formula  space group  functional  remark  near-Fermi-level density of states (DOS, window half-width ≈ 0.4 eV) [states/eV per atom]  largest atomic spin magnetic moment [μB]  experiment
tetragonal Mn$_{3}$GaN  P4/mmm, #123  HSE06 hybrid DFT  not the ground state  0.325  3.862  Mn3GaN (cubic, Pm-3m): ordered moment 2.34 μB (for Mn, 4.2 K)